Task: estimate the GGA-PBEsol result for monoclinic Bi2AgS3Cl (P21/m, #11) (+2% biaxial strain parallel to (001), zero out-of-plane strain).
Answer: average nearest-neighbour interatomic distance 2.688 Å, distance from bismuth to the closest atom in its first coordination shell 2.589 Å and maximum first-shell Bi–neighbour separation r_max 3.298 Å

Q: What does GGA-PBEsol give for trigonal CuPd2Ni3 (P-3m1, #164) (external pressure of 3 GPa)?
A: The magnetization M is 0.4 Bohr magnetons per atom.

Q: What does HSE give for orthorhombic Mo5Hf (Cmmm, #65)?
A: The V/N is 16 Å³ per atom.

Q: What does GGA-PBEsol give for orthorhombic Ni5PdFeMn (Amm2, #38)?
A: The K_0 is 212 GPa.

Task: estimate the r²SCAN result for tetragonal Pd9MnTa2 (P4/mmm, #123).
Answer: speed of sound (shear waves, polycrystal) 2.662 km/s and θ_D from elastic constants 358.0 K

Q: What does r²SCAN give for monoclinic Zn3Cd3S2Se4 (Pm, #6) (under biaxial strain of -0.8% in the (001) plane)?
A: The computed E_g^dir is 1.210 eV.

Q: What does DFT-LDA give for orthorhombic VBr2I (Ama2, #40) (↑↑↓↓ spin order)?
A: The magnetization M is 0.0 Bohr magnetons per atom.

Task: estimate the HSE result for cubic RhTiLiGe (F-43m, #216) (remark: without LO-TO splitting).
Answer: highest phonon wavenumber at q = 0 (without LO–TO splitting) 447 cm⁻¹

Task: estimate the HSE result for monoclinic NbAlO4 (+0.75% uniaxial deformation along [010]) (remark: doubtful).
Answer: electron effective mass m* 1.26 m_0

Task: estimate the SevenNet-0 (machine-learned potential) result for Zr6CSb (R-3).
Answer: ΔE_f -0.4 eV atom⁻¹

Q: What does PET-OMat-S (machine-learned potential) give for monoclinic V2Co2O7 (C2/c, #15) (remark: without LO-TO splitting)?
A: The highest phonon wavenumber at q = 0 (without LO–TO splitting) is 919 cm⁻¹.

Experimentally, Rh (Fm-3m) has a C44 of 184 GPa (fcc, 300 K), a Poisson's ratio of 0.26 (fcc, 298 K, annealed), a longitudinal speed of sound of 6190 m/s, a transverse speed of sound of 3465 m/s (polycrystal, 293 K) and a Debye temperature of 480 K (0 K).
Q: What does GGA-PBEsol give for face-centered cubic Rh?
A: The elastic constant C44 is 211.6 GPa, the Poisson's ratio ν_H in the Hill approximation is 0.254, the aggregate compressional wave velocity V_P is 6.462 km/s, the speed of sound (shear waves, polycrystal) is 3.709 km/s and the θ_D from elastic constants is 515.1 K.

Task: estimate the DFT-LDA result for tetragonal Cr5W4Nb (P4/mmm, #123).
Answer: ΔE_f 0.0 eV atom⁻¹

Task: estimate the N12 result for WAlO4 (Imm2) (remark: doubtful: it includes the strain energy of another functional's geometry).
Answer: ΔE_f -2.3 eV atom⁻¹

Task: estimate the SG4 result for hexagonal SnAuBa (P-6m2, #187).
Answer: ΔE_f -0.7 eV atom⁻¹

Q: What does SevenNet-0 (machine-learned potential) give for monoclinic PtHf2Ge (P21/m, #11)?
A: The ΔE_f is -0.9 eV atom⁻¹.

Q: What does r2SCAN+rVV10 give for trigonal Sn3VS7Te (P3m1, #156)?
A: The V/N is 23 Å³ per atom.

Q: What does HSE give for rhombohedral InZnRh4Sc2 (R-3m, #166)?
A: The computed band gap is 0.0 eV.

Q: What does HSE give for tetragonal Mn2N (P42/mnm, #136)?
A: The magnetization M is 2.3 Bohr magnetons per atom.

Task: estimate the HSE result for trigonal ordered Cd0.75Zn0.25Se0.625Te0.375 (P3m1, #156) (+0.75% shear deformation between [0001] and [1-100]).
Answer: computed band gap 0.9 eV

Q: What does HSE give for orthorhombic GaZr5HfSb2 (Amm2, #38) (under biaxial strain of -1% in the (001) plane)?
A: The DOS within ~0.2 eV of E_F is 0.266 states/eV per atom, the strain energy per atom is 3.086 meV per atom and the average in-plane stress (tensile positive) is -2.298 GPa.

Task: estimate the PET-OMat-S (machine-learned potential) result for hexagonal Cu2LuYSi2 (P-6m2, #187).
Answer: ΔE_f -0.7 eV atom⁻¹

Task: estimate the GGA-PBEsol result for tetragonal ordered Cs0.5Rb0.5HCl2 (I422, #97) (external pressure of 1.5 GPa).
Answer: hole eff. mass (directional harmonic avg.) 1.141 m_0

Task: estimate the HSE06+D3(BJ) result for monoclinic ordered HfSe2.5S0.5 (Pm, #6).
Answer: computed band gap 1.0 eV